Calculated properties

Within HSE06+D3, GaAlSe2 (R3m) is found to have a net magnetic moment μ of 0.00 μB/atom. Within r²SCAN, lanthanum rhodium silicide (LaRh6Si4) (P-6m2) is found to have a net magnetic moment μ of 0.00 μB/atom. intermetallic ZnAl (P4/nmm) was studied in r²SCAN, where its net magnetic moment μ equals 0.00 μB/atom. yttrium gold selenide (YAuSe2) (Pnma) was studied in r²SCAN+rVV10, where its net magnetic moment μ equals 0.00 μB/atom.